First-principles data

Compound; Space group; Case; Theory; Decomposition energy per N2 released [eV per molecule]; First-stage gravimetric N2 release capacity [%]
yttrium zirconium nitride YZr2N3; P-3m1, No. 164; species: N2; r²SCAN; 7.34; 2.2